Computed values

DFT-PBE gives SiTi (Cmmm) a D(E) averaged from about 0.4 eV below to about 0.4 eV above EF of 0.600 states/eV per atom.

WC gives Mo2N5Nb2Ti (P3m1) (remark: doubtful: it includes the strain energy of another functional's geometry) a ΔHf of -1.30 eV atom⁻¹.

DFT-PBE predicts that the (110) CHfNNb surface (P4/mmm) (11.2 Å thick) has a vacuum work function of 3.18 eV.

DFT-PBEsol gives the (11-20) Pb2Se3Sn surface (P-3m1) (8.6 Å thick) an E_surf of 0.34 J/m².

DFT-PBEsol gives the (11-20) CuPt-ordered AlAs2Ga surface (4.0 Å thick) an E_surf of 0.62 J/m².

DFT-PBE predicts that C_N (site 4 of 6) in AlInN2 (P3m1) (1/18 substitution) (remark: doubtful: the moment doesn't fit the electron count, so bands are partly filled on this k-mesh) has a net spin magnetisation per cell of 0.750 μ_B and a highest spin moment of any atom of 0.183 μ_B.

DFT-PBEsol gives Zn_Ag in β-AgI (P6_3mc) (5.56% Zn doping) (remark: doubtful: the moment doesn't fit the electron count, so bands are partly filled on this k-mesh) a net spin magnetisation per cell of 0.748 μ_B and a highest spin moment of any atom of 0.203 μ_B.

DFT (LDA) gives GeSb2Se2Te2 (R3m) a mh* (harmonic average over directions) of 0.276 m0.

DFT (LDA) predicts that a 2D form of CdI2-type Br2Fe (N = 3 layers) has a cleaving energy of 0.22 J/m².

PET-OMat-S (machine-learned potential) predicts that I substituting for Te (site 1 of 3) in a sheet of Sb4S3Te3 (1 in 6) has a substitution energy E_sub of 0.03 eV.

DFT (LDA) gives the (001) CrB-type CaSi surface (Cmcm) (9.7 Å thick) (remark: doubtful: it includes the strain energy of another functional's geometry) an E_surf of 1.02 J/m².

PW91 gives O_C (site 1 of 3) in CSn (P3m1) (1/12 substitution) (remark: doubtful: it includes the strain energy of another functional's geometry) a substitution energy E_sub of -2.10 eV.